When Mg on Hf's site next to interstitial Cu in monoclinic HfO2 [P21/c] (charge 0, spin 1/2, about C1 symmetry, nucleus: O with 1 Cu at 1.95 Å and 3 Hf at 2.14 to 2.22 Å, 1.95 Å from the atom with the most spin) is calculated with HSE, the smallest-magnitude principal value of the ¹⁷O hyperfine tensor is -25.4 MHz, the ¹⁷O principal hyperfine coupling constant (middle by magnitude) is -25.5 MHz, the ¹⁷O principal hyperfine coupling constant (largest in magnitude) is -69.7 MHz and the A_iso^core(¹⁷O) is 11.6 MHz.
We ran HSE on a Li dopant on a Ga site neighboring an Al dopant on a Ga site in β-Ga2O3 (charge 0, spin 1, on the Ga site with 4 O at a mean 1.84 Å and the Ga site with 6 O at a mean 2.00 Å, about C1 symmetry, nucleus: O with 2 Ga at 1.89 to 2.01 Å and 1 Li at 1.96 Å, with the most spin) and found that its smallest-magnitude principal value of the ¹⁷O hyperfine tensor is 32.6 MHz, its ¹⁷O principal hyperfine coupling constant (middle by magnitude) is 33.8 MHz, its ¹⁷O principal hyperfine coupling constant (largest in magnitude) is -155 MHz and its A_iso^core(¹⁷O) is 53.8 MHz.